Calculated properties

With r²SCAN, we obtain for Mn₂Ru₄GaGe [#166] a density ρ of 10.28 g/cm³, an energy relative to competing phases of -11 meV/atom, a cohesive energy (E_coh) of 5.15 eV per atom and a D(EF) of 0.53 per eV per atom. With r²SCAN, we obtain for ScHf₂Al₃C₅ [#194] (spin-restricted) a density ρ of 6.84 g/cm³, a cohesive energy (E_coh) of 6.60 eV per atom and a D(EF) of 0.096 per eV per atom. Calculations on Rh₃ZnAl₂ [#123] with r²SCAN yield a density ρ of 8.98 g/cm³, an energy relative to competing phases of -5 meV/atom, a cohesive energy (E_coh) of 5.14 eV per atom and a D(EF) of 0.21 per eV per atom. Calculations on LaNbSi₃ [#194] with PBEsol yield a density ρ of 5.53 g/cm³, an energy relative to competing phases of 18 meV/atom and a D(EF) of 0.52 per eV per atom.